With r2SCAN+rVV10 with HSE06 band edges, we obtain for orthorhombic PdF4 (100) on tetragonal CdAs2 (100) a valence band offset ΔEv (positive if lower in CdAs2) of -1.93 eV and a conduction band offset ΔEc (positive if lower in CdAs2) of 0.12 eV.
Calculations on a VSe2 contact to MoSSe monolayer (S side down) with r2SCAN+rVV10 yield a work of adhesion W_adh for rigid separation of 0.317 J m⁻², an out-of-plane spacing between the 2D layer and the electrode of 3.289 Å, a contact work function of 5.225 eV and a ΔE_vac on adding the sheet of -0.762 eV.
Calculations on orthorhombic SrSn (001) deposited on orthorhombic Rb2S5 (001) with r2SCAN+rVV10 yield a shortest film–substrate distance of 2.48 Å and a potential step due to the interface dipole of 0.06 eV.
With a dielectric-dependent hybrid + spin-orbit coupling, we obtain for the junction between β-(Al0.125Ga0.875)2O3 and β-(Al0.375Ga0.625)2O3 on β-(Al0.375Ga0.625)2O3(001) a conduction band offset ΔEc (positive if lower in β-(Al0.125Ga0.875)2O3) of 0.471 eV, a theoretical Eg(β-(Al0.125Ga0.875)2O3) of 5.407 eV and a theoretical Eg(β-(Al0.375Ga0.625)2O3) of 5.937 eV.
Calculations on Cd (0001)/TaC (001) (rock salt structure) with r2SCAN+rVV10 yield a W_sep of 1.14 J m⁻², an adhesion energy Wad (capped at twice the metal's surface energy) of 0.92 J m⁻², a Young's contact angle of 0 ° and a vertical distance across the interface of 2.79 Å.
With r2SCAN+rVV10, we obtain for orthorhombic TiGe2 (010) deposited on hexagonal Zr (0001) a W_sep of 3.24 J m⁻², a shortest film–substrate distance of 2.65 Å and a work function of TiGe2 minus that of Zr of 0.34 eV.
With r2SCAN+rVV10 with HSE06 band edges, we obtain for tetragonal K2PdCl4 (001) on cubic MgTe2 (100) a valence band offset ΔEv (positive if lower in MgTe2) of -0.67 eV and a conduction band offset ΔEc (positive if lower in MgTe2) of 0.63 eV.
With r2SCAN+rVV10, we obtain for C49 ZrSi2 (021) deposited on hexagonal PtSb (10-10) a W_sep of 1.83 J m⁻², a shortest film–substrate distance of 2.31 Å and a work function of ZrSi2 minus that of PtSb of 0.24 eV.
Calculations on Ccce AuSn4(001) on R-3m Al4C3(0001) with r2SCAN+rVV10 yield a shortest film–substrate distance of 2.47 Å and a potential step due to the interface dipole of 1.26 eV.
Calculations on monolayer α-In2Se3 (octahedral In down) on W(111) with r2SCAN+rVV10 (remark: the sheet didn't stay whole) yield a work of adhesion W_adh for rigid separation of 4.136 J m⁻², an out-of-plane spacing between the 2D layer and the electrode of 1.676 Å, a contact work function of 4.260 eV and a ΔE_vac on adding the sheet of -0.172 eV.
With r2SCAN+rVV10 with HSE06 band edges, we obtain for Ga (010)/ZrO2 (100) (polar orthorhombic hafnia structure) an Ec − EF at the interface of 1.16 eV.
Calculations on NiAl (110)/KTaO3 (110) (cubic perovskite structure) with r2SCAN+rVV10 (remark: this method failed its lab check) yield a W_sep of 1.02 J m⁻², an adhesion energy Wad (capped at twice the metal's surface energy) of 1.02 J m⁻² and a Young's contact angle of 119 °.
Calculations on trigonal Si3N4 (10-10) deposited on tetragonal Ca4Sb2O (001) with r2SCAN+rVV10 yield a W_sep of 1.76 J m⁻², a shortest film–substrate distance of 2.27 Å and a potential step due to the interface dipole of 0.29 eV.
Calculations on the Mg0.9Nb0.1O1.15/Si3Ge heterojunction with DFT-r2SCAN (remark: a learned potential made the glass; this method failed its lab check) yield a ρ (insulator) of 3.254 g cm⁻³ and an optical permittivity of the dielectric of 3.134.
With r2SCAN+rVV10, we obtain for cubic InAs (110) deposited on tetragonal CuGaSe2 (101) a W_sep of 0.70 J m⁻², a shortest film–substrate distance of 2.29 Å and a potential step due to the interface dipole of -0.17 eV.
With r2SCAN+rVV10 with HSE06 band edges, we obtain for NiAs-type RhTe (10-11)/triclinic HfZrO4 (001) [baddeleyite (001)] (remark: this method failed a lab check: a barrier's change between two metals on one substrate) an Ec − EF at the interface of 1.66 eV and an EF − Ev at the interface of 3.70 eV.